MACE-MPA-0 (machine-learned potential) run on VS3 (Cmcm) (remark: not the ground state; doubtful: it includes the strain energy of another functional's geometry) finished: formation enthalpy = -0.58 eV per atom
BEEF-vdW run on Hf3Co2Pt2Si5 (Pmm2) finished: formation enthalpy = -0.62 eV per atom